DFT results

With OFR2, we obtain for the (100) surface of GaO in Immm (9.8 Å film) (remark: doubtful: it includes the strain energy of another functional's geometry) a γ$_{surf}$ of 1.08 J/m². Calculations on the Sn$_3$BiTe$_4$(10$\bar{1}$0) surface in R$\bar{3}$m (6.6 Å slab) with hybrid DFT (HSE06) (remark: doubtful: it includes the strain energy of another functional's geometry) yield a γ$_{surf}$ of 0.21 J/m². Calculations on the ordered AlP$_{0.25}$As$_{0.25}$Sb$_{0.5}$(11$\bar{2}$0) surface in P3m1 (4.1 Å slab) with HISS (remark: doubtful: it includes the strain energy of another functional's geometry) yield a γ$_{surf}$ of 0.55 J/m². Calculations on the Cs$_2$AgAuCl$_2$Br$_4$(100) surface in I4/mmm (7.5 Å slab) with DFT-PBEsol yield a γ$_{surf}$ of 0.14 J/m².